Calculated properties

Calculations on OH adsorbed on the clean NiAl(110) surface (non-dissociative adsorption, θ = 1.08 nm⁻²) with RPBE yield a length of the shortest adsorbate-to-surface O-Al bond of 1.97 Å.